Calculated properties

Calculations on C on Si's site next to a vacancy of O in alpha-quartz SiO2 (P3221) (charge -1, spin 1/2, about C1 symmetry, nucleus: O with 2 Si at 1.62 to 1.65 Å, 3.08 Å from the atom with the most spin) with hybrid DFT (HSE06) yield a Np↑ − Np↓ in the atom's PAW sphere of 0.003 electrons.